{"compound": "monoclinic NaLaTi2O6", "space_group": "C2/m", "method": "HSE06 hybrid DFT", "Na-site bond length averaged over the 4 nearest neighbours [angstrom]": 2.373}
{"compound": "Na2In2TeSe3", "space_group": "C2", "method": "r2SCAN meta-GGA", "Na-site bond length averaged over the 4 nearest neighbours [angstrom]": 2.948}